Task: estimate the DFT (r2SCAN) result for Rh<sub>2</sub>PtSb (rhodium platinum antimonide) in No. 71.
Answer: shortest Rh–Sb bond length 2.68 Å and shortest Rh–Pt bond length 2.76 Å

Task: estimate the DFT (r2SCAN) result for K<sub>2</sub>Li<sub>2</sub>NpS<sub>4</sub> (potassium lithium neptunium sulfide) in No. 12.
Answer: shortest Li–S bond length 2.41 Å, shortest Np–S bond length 2.71 Å and shortest K–S bond length 3.28 Å

Task: estimate the DFT (r2SCAN) result for intermetallic BaPdZn<sub>2</sub>Ga in No. 44.
Answer: shortest Pd–Ga bond length 2.55 Å, shortest Zn–Ga bond length 2.55 Å, closest Zn–Zn contact distance 2.58 Å and shortest Ba–Pd bond length 3.46 Å

Q: What does DFT (r2SCAN) give for As1 Na1 O8 P2 in No. 12?
A: The shortest P–O bond length is 1.47 Å, the shortest As–O bond length is 1.79 Å and the shortest Na–O bond length is 2.38 Å.

Q: What does DFT (r2SCAN) give for CaPaNb2O8 in I-4?
A: The shortest Nb–O bond length is 1.87 Å, the shortest Pa–O bond length is 2.36 Å and the shortest Ca–O bond length is 2.42 Å.

Q: What does r2SCAN+rVV10 give for C14H8AgN5 in C2/c?
A: The shortest C–H bond length is 1.08 Å, the shortest C–N bond length is 1.16 Å, the closest C–C contact distance is 1.38 Å and the shortest Ag–N bond length is 2.20 Å.

Task: estimate the DFT (r2SCAN) result for intermetallic ScMgAgAl in No. 216.
Answer: shortest Mg–Ag bond length 2.91 Å, shortest Sc–Ag bond length 2.91 Å and shortest Sc–Al bond length 2.91 Å

Task: estimate the DFT (r2SCAN) result for Ni5Ir2GaSi2 in P4/mbm.
Answer: shortest Ni–Si bond length 2.31 Å, shortest Ir–Si bond length 2.35 Å and shortest Ni–Ga bond length 2.51 Å

Q: What does r2SCAN+rVV10 give for Cl8 H2 I1 Rb1 in No. 2?
A: The shortest H–Cl bond length is 1.30 Å, the shortest I–Cl bond length is 2.49 Å and the shortest Rb–Cl bond length is 3.23 Å.

Q: What does r2SCAN+rVV10 give for intermetallic Ca<sub>4</sub>Ag<sub>3</sub>Bi<sub>8</sub> in No. 115?
A: The shortest Ag–Bi bond length is 2.83 Å, the shortest Ca–Ag bond length is 3.18 Å, the closest Bi–Bi contact distance is 3.27 Å and the shortest Ca–Bi bond length is 3.31 Å.

Q: What does r2SCAN+U give for Ba<sub>2</sub>CdPuO<sub>6</sub> (barium cadmium plutonium oxide) in No. 14?
A: The shortest Pu–O bond length is 2.06 Å, the shortest Cd–O bond length is 2.28 Å and the shortest Ba–O bond length is 2.70 Å.

Task: estimate the r2SCAN+U result for Co3 F5 O1 in No. 2.
Answer: shortest Co–O bond length 1.73 Å and shortest Co–F bond length 1.96 Å

Q: What does DFT (r2SCAN) give for intermetallic Ag<sub>13</sub>Al<sub>5</sub> in No. 6?
A: The shortest Ag–Al bond length is 2.68 Å and the closest Ag–Ag contact distance is 2.75 Å.

Q: What does r2SCAN+U give for Cs<sub>4</sub>Pu<sub>3</sub>O<sub>10</sub> (cesium plutonium oxide) in No. 2?
A: The shortest Pu–O bond length is 1.90 Å and the shortest Cs–O bond length is 3.11 Å.

Task: estimate the DFT (r2SCAN) result for O4 Sb1 Yb1 in No. 2.
Answer: shortest Sb–O bond length 1.94 Å and shortest Yb–O bond length 2.16 Å

Task: estimate the r2SCAN+U result for Mo2 O13 P3 in No. 2.
Answer: shortest P–O bond length 1.49 Å and shortest Mo–O bond length 1.66 Å

Q: What does DFT (r2SCAN) give for Pb<sub>2</sub>YAlS<sub>5</sub> (lead yttrium aluminum sulfide) in No. 36?
A: The shortest Al–S bond length is 2.21 Å, the shortest Y–S bond length is 2.68 Å and the shortest Pb–S bond length is 2.79 Å.

Task: estimate the r2SCAN+U result for La3 Mn4 O24 Sr5 W4 in No. 1.
Answer: shortest W–O bond length 1.90 Å, shortest Mn–O bond length 2.10 Å, shortest La–O bond length 2.39 Å and shortest Sr–O bond length 2.48 Å

Task: estimate the DFT (r2SCAN) result for intermetallic V<sub>3</sub>NiAl in No. 11.
Answer: shortest Ni–Al bond length 2.47 Å, closest V–V contact distance 2.50 Å and shortest V–Ni bond length 2.51 Å

Q: What does DFT (r2SCAN) give for TbCr4Al8 in I4/mmm?
A: The closest Cr–Cr contact distance is 2.59 Å, the shortest Cr–Al bond length is 2.61 Å, the closest Al–Al contact distance is 2.73 Å and the shortest Tb–Al bond length is 3.15 Å.

Q: What does DFT (r2SCAN) give for Cs<sub>3</sub>Cd<sub>2</sub>F<sub>7</sub> (cesium cadmium fluoride) in No. 139?
A: The shortest Cd–F bond length is 2.21 Å and the shortest Cs–F bond length is 2.98 Å.

Task: estimate the r2SCAN+U result for MnZrO<sub>4</sub> (manganese zirconium oxide) in No. 13.
Answer: shortest Mn–O bond length 1.84 Å and shortest Zr–O bond length 2.05 Å

Task: estimate the DFT (r2SCAN) result for intermetallic Sc<sub>3</sub>Sn<sub>4</sub> in No. 63.
Answer: shortest Sc–Sn bond length 2.89 Å and closest Sn–Sn contact distance 2.90 Å

Task: estimate the r2SCAN+rVV10 result for Tl<sub>2</sub>Hg<sub>2</sub>PaI<sub>6</sub> (thallium mercury protactinium iodide) in No. 12.
Answer: shortest Pa–I bond length 3.03 Å, shortest Tl–I bond length 3.42 Å and shortest Hg–I bond length 3.65 Å